LiSr$_{2}$NH$_{2}$ [Pnma] by r²SCAN -> vibrational free energy (50 K) 72 meV/atom, vibrational free energy (100 K) 70 meV/atom, vibrational free energy (200 K) 60 meV/atom, vibrational free energy (298 K) 42 meV/atom, vibrational free energy (600 K) -46 meV/atom, vibrational free energy (1000 K) -218 meV/atom